Calculated properties

| compound | space group | theory | elastic tensor component C33 [GPa] | elastic tensor component C44 [GPa] |
|---|---|---|---|---|
| calcium nitride chloride | P-3m1, #164 | PBE | 129.0 | 12.75 |